Computed values

Ti/2-layer MgS/InP(110) stack by DFT-PBEsol -> ideal work of adhesion 1.24 J/m2
hexagonal Rh₃CaB₂ (101̄1) surface (P6/mmm) by PET-MAD -> MLIP molecular adsorption energy of N₂ (MLIP-relaxed structures) -0.90 eV, dissociative adsorption energy of N₂ with fragments on neighboring sites, relaxed and evaluated with a machine-learned potential -1.73 eV